First-principles data

With r2SCAN meta-GGA, we obtain for In_Ge in chalcopyrite ZnGeAs₂ (1 in 10) an a-axis lattice constant of 5.683 Å, a lattice constant c of 11.26 Å, a ⟨d⟩ from the doped site to its 4 NNs of 2.595 Å and a lattice volume change on a per-atom basis of 1.021 %.
With r2SCAN meta-GGA, we obtain for Mg5Zn4 in I4/mmm an a-axis lattice constant of 8.737 Å, a lattice constant c of 4.233 Å, a ρ of 3.937 g/cm^3, a mean NN distance of 2.798 Å and a shortest nearest-neighbor distance of 2.685 Å.
With GGA-PBEsol, we obtain for CoNi5 in P2/m an a-axis lattice constant of 4.247 Å, a b lattice parameter of 2.440 Å, a lattice constant c of 6.002 Å, a ρ of 9.409 g/cm^3, a mean NN distance of 2.437 Å and a conventional unit-cell parameter β of 90.24 degrees.
Calculations on a (110) slab of Al2 Co1 Fe1 (about 8 Å thick) with GGA-PBEsol yield an a-axis lattice constant of 4.002 Å, a b lattice parameter of 5.660 Å, a mean NN distance of 2.434 Å and an out-of-plane distance between the outermost atoms of 6.242 Å.
With r2SCAN meta-GGA, we obtain for Br5 Ni1 Rb2 in I4mm, No. 107 an a-axis lattice constant of 7.532 Å and a lattice constant c of 9.706 Å.
Calculations on Co1 Mn3 Si4 in R3, No. 146 with r2SCAN meta-GGA yield an a-axis lattice constant of 6.397 Å and a lattice constant c of 7.787 Å.
Calculations on Ge1 Ir2 La1 P1 in P4/nmm, No. 129 with r2SCAN meta-GGA yield an a-axis lattice constant of 4.177 Å and a lattice constant c of 10.12 Å.
Calculations on Ge4 Rh6 Zr1 in P-6m2, No. 187 with r2SCAN meta-GGA yield an a-axis lattice constant of 7.151 Å and a lattice constant c of 3.737 Å.
With r2SCAN meta-GGA, we obtain for Sb substituting for Se (site 2 of 4) in PbCd5Se6 in R3 (1 in 24) an a-axis lattice constant of 7.715 Å, a lattice constant c of 21.27 Å, a ⟨d⟩ from the doped site to its 4 NNs of 2.757 Å and a lattice volume change on a per-atom basis of 0.333 %.
With r2SCAN meta-GGA, we obtain for Nb14 Pt1 V1 in P4/mmm, No. 123 an a-axis lattice constant of 6.534 Å and a lattice constant c of 6.536 Å.
With r2SCAN meta-GGA, we obtain for Na_Ca in Ca1 O4 S1 in P6₄22, No. 181 (1 in 6) an a-axis lattice constant of 6.980 Å, a lattice constant c of 6.318 Å, a ⟨d⟩ from the doped site to its 8 NNs of 2.508 Å and a lattice volume change on a per-atom basis of 0.444 %.
With r2SCAN meta-GGA, we obtain for Pt substituting for Ni in RuNiCu8Al2 in P3m1 (1 in 4) an a-axis lattice constant of 4.097 Å, a lattice constant c of 10.01 Å, a ⟨d⟩ from the doped site to its 8 NNs of 2.583 Å and a lattice volume change on a per-atom basis of 1.165 %.
Calculations on Mn_Cu (next to 10 Cu and 2 Ti) in Cu8 Ti1 in I4/mmm, No. 139 (1 in 24) with r2SCAN meta-GGA yield an a-axis lattice constant of 7.730 Å, a lattice constant c of 3.661 Å, a ⟨d⟩ from the doped site to its 12 NNs of 2.597 Å and a lattice volume change on a per-atom basis of 0.940 %.
Calculations on Al1 Ba3 O5 in I4/mcm, No. 140 with r2SCAN meta-GGA yield an a-axis lattice constant of 7.221 Å and a lattice constant c of 11.68 Å.
With r2SCAN meta-GGA, we obtain for Au_Ni (site 2 of 5) in Ni12 Sb3 Ti1 in P4/mmm, No. 123 (8.33% Au) an a-axis lattice constant of 3.792 Å, a lattice constant c of 14.32 Å, a ⟨d⟩ from the doped site to its 12 NNs of 2.708 Å and a lattice volume change on a per-atom basis of 4.778 %.
Calculations on Mn_Zr in Au1 Sc1 Zn1 Zr1 in P4mm, No. 99 (1 in 8) with GGA-PBEsol yield an a-axis lattice constant of 3.343 Å, a lattice constant c of 6.527 Å, a ⟨d⟩ from the doped site to its 14 NNs of 3.015 Å and a lattice volume change on a per-atom basis of -1.002 %.
With r2SCAN meta-GGA, we obtain for Cu3Sb in R-3m an a-axis lattice constant of 5.482 Å, a lattice constant c of 6.654 Å, a ρ of 8.985 g/cm^3, a mean NN distance of 2.725 Å and an average distance d_avg from Sb to the 12 nearest atoms of 2.733 Å.
Calculations on Ge_In in thortveitite-type In₂Si₂O₇ (1 in 6) with r2SCAN meta-GGA yield an a-axis lattice constant of 6.636 Å, a b lattice parameter of 8.603 Å, a lattice constant c of 4.684 Å, a ⟨d⟩ from the doped site to its 6 NNs of 2.115 Å and a lattice volume change on a per-atom basis of -1.027 %.
Calculations on D4 AgSbTe₂ with r2SCAN meta-GGA yield an a-axis lattice constant of 12.19 Å, a ρ of 7.106 g/cm^3, a mean NN distance of 3.028 Å and a shortest nearest-neighbor distance of 3.008 Å. Experiment gives AgSbTe2 (Fm-3m) a density of 7.12 g/cm³ (X-ray density).
Calculations on Si_S in Pt1 S1 in P4₂/m, No. 84 (6.25% Si) with HSE06 hybrid DFT yield an a-axis lattice constant of 6.417 Å, a lattice constant c of 6.658 Å, a ⟨d⟩ from the doped site to its 4 NNs of 2.367 Å and a lattice volume change on a per-atom basis of 0.416 %.
Calculations on FrRbMnF5 in Pmmm with HSE06 hybrid DFT yield an a-axis lattice constant of 4.238 Å, a b lattice parameter of 6.084 Å and a lattice constant c of 6.682 Å.
Calculations on Ga_Ge in Ge1 Si9 Sn2 in P3m1, No. 156 (1 in 4) with r2SCAN meta-GGA yield an a-axis lattice constant of 3.956 Å, a lattice constant c of 19.89 Å, a ⟨d⟩ from the doped site to its 4 NNs of 2.495 Å and a lattice volume change on a per-atom basis of -0.119 %.
With r2SCAN meta-GGA, we obtain for CaYPd6 in P-6m2 an a-axis lattice constant of 5.853 Å and a lattice constant c of 4.665 Å.
With r2SCAN meta-GGA, we obtain for As_Ti in rutile TiO₂ in P4₂/mnm, No. 136 (1 in 16) an a-axis lattice constant of 4.585 Å, a lattice constant c of 2.953 Å, a ⟨d⟩ from the doped site to its 6 NNs of 1.869 Å and a lattice volume change on a per-atom basis of -0.551 %.